With r²SCAN, we obtain for the Sr_Hf–Hᵢ complex in monoclinic HfO₂ [P2₁/c] (spin-polarized, total moment 1 μB at charge state 0 and 0 μB at charge state -1) (remark: one charge is never the lowest (negative U); the host also self-traps holes; such energies were too low in their lab check) a Franck-Condon photoionization energy for hole release from charge 0 of 1.69 eV.